DFT results

We ran r2SCAN meta-GGA on the tetragonal NiPt₂ (001) surface (#141) (d_slab = 11.4 Å) and found that its specific surface energy is 2.4 J/m2.
When the orthorhombic AlPd₂ (100) surface (#62) (d_slab = 5.4 Å) is calculated with r2SCAN meta-GGA, the specific surface energy is 1.8 J/m2.
When the (100) surface of K2CdSnS4 (C2) (10.6 Å film) is calculated with MACE-MPA-0 (machine-learned potential), the specific surface energy is 0.2 J/m2.
When the orthorhombic GaPd₂Y (100) surface (#62) (d_slab = 7.3 Å) is calculated with SevenNet-l3i5 (machine-learned potential), the specific surface energy is 1.2 J/m2.
We ran rev-vdW-DF2 on the hexagonal AsHfPd (101̄0) surface (#189) (d_slab = 23.0 Å) (remark: doubtful: it includes the strain energy of another functional's geometry) and found that its specific surface energy is 1.7 J/m2.
When the tetragonal AsBaCdF (100) surface (#129) (d_slab = 8.8 Å) is calculated with DFT-LDA (remark: doubtful: it includes the strain energy of another functional's geometry), the specific surface energy is 0.7 J/m2.
We ran GGA-PBEsol on the tetragonal Si₃VW₄ (101) surface (#140) (d_slab = 10.7 Å) and found that its specific surface energy is 2.7 J/m2.
We ran HSEsol on the (10-10) surface of MnFeSi (P-62m) (16.4 Å film) (remark: doubtful: it includes the strain energy of another functional's geometry) and found that its specific surface energy is 2.2 J/m2.